Calculated properties

[rev-vdW-DF2] Li3H2 (R-3m, no. 166): atomic volume = 10.2 Å³/atom
[r2SCAN] SrIr6Sb4 (P-6m2, no. 187): atomic volume = 18.6 Å³/atom